Calculated properties

Ge (germanium), F$_{\mathrm{i}}$–Vac$_{\mathrm{Ge}}$ center, at the measured lattice, charge -3, atom: Ge with 4 Ge at 2.47 to 3.07 Å and 1 F at 2.67 Å, 2.0 Å from the defect
functional: HSE06 ΔSCF on r2SCAN geometries
remark: such values missed their lab check; one k-point can split like atoms by about 0.3 eV
core-level Ge 2p binding-energy shift (relative to the perfect crystal): -1.29 eV